Simulation summary

Compound & Symmetry & Theory & Perceptual lightness L* & CIELAB a* (+ red, − green) & Colour coordinate b* & C*$_{ab}$ \\
\hline
tetragonal LaHfTaIr$_2$ & I$\bar{4}$m2, no. 119 & r²SCAN & 76 & -1 & 7 & 7 \\